Calculations on a (211)-oriented Zr3SnO8 surface [#215] with PBEsol yield a surface energy of 1.30 J/m².
Calculations on Al2GeS [I-42d] with AMSET without the carriers' screening of phonons (r2SCAN's bands fitted to HSE06's, with spin-orbit coupling) yield a share of polar phonons in the pure crystal's scattering of holes at 600 K of 91 %, a ratio of the best axis's peak power factor with holes at 600 K by AMSET to the worst axis's at that doping of 1.4, a peak power factor with holes at 600 K by AMSET along the best axis of 43.2 μW/(cm K²), a conductivity with 10¹⁹ holes per cm³ at 600 K by AMSET of 21 S/cm and a mobility with 10¹⁹ holes per cm³ at 600 K by AMSET of 13 cm²/(V s).
Calculations on C15 TaV2 with r2SCAN yield a width of the hyperbolic range of photon energy of 0.00 eV, a chroma C* of 1, a lightness L* of 83.8, a redness a* of -1, a yellowness b* of -1 and a least plasma energy over polarisations of 3.33 eV.
With Meep, on r2SCAN, we obtain for ScZn2Ge [#123] a wire-grid extinction ratio at 365 nm of 25.7 dB and a wire-grid transmittance at 365 nm of 67 %.